Within GGA-PBE, ordered In<sub>0.5</sub>Ga<sub>0.5</sub>P [Pmn2<sub>1</sub>] ((001)-plane biaxial strain: -1.5%) is found to have a lattice parameter a of 3.983 Å, a unit-cell parameter b of 8.005 Å, a c lattice constant of 5.805 Å, a ρ of 4.422 g/cm3, an average nearest-neighbor distance of 2.416 Å and a minimum distance from In to its nearest neighbors of 2.537 Å.